Simulation summary

## SrV2PdO8 (P-3)
GGA-PBEsol results
elastic Debye temperature θ_D: 356.9 K

## Nb5Pt (C2/m, no. 12)
HSE06 results
elastic Debye temperature θ_D: 325.0 K

## Be4ZnSe5 (I-4m2, no. 119)
GGA-PBEsol results
elastic Debye temperature θ_D: 402.2 K

## PbMg2CdZn2Se6 (Cm, no. 8)
PET-OMat-S (machine-learned potential) results
elastic Debye temperature θ_D: 188.2 K

## B2 ScRu (Pm-3m, no. 221)
PET-OMAD-S (machine-learned potential) results
elastic Debye temperature θ_D: 336.4 K

## InGa2Al2N5 (Imm2, no. 44)
GGA-PBEsol results
elastic Debye temperature θ_D: 620.0 K

## YZr3 (P-6m2, no. 187)
HSE06 results
elastic Debye temperature θ_D: 316.2 K

## Au (R-3m, no. 166)
PET-OMAD-S (machine-learned potential) results
elastic Debye temperature θ_D: 145.0 K
measured: Au (phase not stated): Debye temperature = 165 K (low temperature limit)

## SrCaAu2As2 (Imm2, no. 44)
optPBE-vdW results
elastic Debye temperature θ_D: 217.7 K

## LaTeF (P-6m2, no. 187)
GGA-PBEsol results
elastic Debye temperature θ_D: 284.4 K

## La2TaNbS8 (C2, no. 5)
GGA-PBEsol results
elastic Debye temperature θ_D: 282.8 K

## Zn2Hg2SeTe3 (Pmm2, no. 25)
GGA-PBEsol results
elastic Debye temperature θ_D: 173.8 K

## Mo3Al (Cmcm)
GGA-PBEsol results
elastic Debye temperature θ_D: 367.6 K

## Ba3Sr2SnS6 (C2, no. 5)
GGA-PBEsol results
elastic Debye temperature θ_D: 267.1 K

## CaInAlS4 (Cmcm, no. 63)
GGA-PBEsol results
elastic Debye temperature θ_D: 222.9 K

## Cs2ThPbSeS3 (Pm, no. 6)
HSE06 results
elastic Debye temperature θ_D: 194.8 K

## GaAl3N2P2 (Pm, no. 6)
MACE-MPA-0 (machine-learned potential) results
elastic Debye temperature θ_D: 528.0 K

## LuCaPO (R-3m, no. 166)
GGA-PBEsol results
elastic Debye temperature θ_D: 263.3 K

## Nb6CN5 (Amm2, no. 38)
GGA-PBEsol results
elastic Debye temperature θ_D: 701.9 K

## Cu2HgIn2Se5 (Cm, no. 8)
GGA-PBEsol results
elastic Debye temperature θ_D: 205.7 K

## Hf2MnRh (P4/mmm, no. 123)
GGA-PBEsol results
elastic Debye temperature θ_D: 323.2 K

## MoGaO4 (Cmmm, no. 65)
HSE06 results
elastic Debye temperature θ_D: 687.7 K

## Sc2Se3 (R-3c, no. 167)
GGA-PBEsol results
elastic Debye temperature θ_D: 294.1 K

## MgY2HfO6 (R-3)
GGA-PBEsol results
elastic Debye temperature θ_D: 470.7 K

## RbTlSn2Cl6 (R3)
r²SCAN results
remark: doubtful: it relaxed to a cell whose proportions differ from the given one's by over 8%
elastic Debye temperature θ_D: 75.72 K

## W2NbSi6 (Fmmm)
GGA-PBEsol results
elastic Debye temperature θ_D: 615.8 K

## La2Pt2Hg (Immm, no. 71)
GGA-PBEsol results
elastic Debye temperature θ_D: 172.8 K

## Ba2AgO3 (Immm, no. 71)
GGA-PBEsol results
elastic Debye temperature θ_D: 310.6 K

## Pb6Se5Te (C2/m)
GGA-PBEsol results
elastic Debye temperature θ_D: 200.5 K

## PdAuSb2 (P-3m1, no. 164)
GGA-PBEsol results
elastic Debye temperature θ_D: 169.4 K

## Zr2Ni2Sn (Cmmm, no. 65)
GGA-PBEsol results
elastic Debye temperature θ_D: 353.3 K

## Na2CdSTe (P3m1, no. 156)
rVV10 results
elastic Debye temperature θ_D: 206.5 K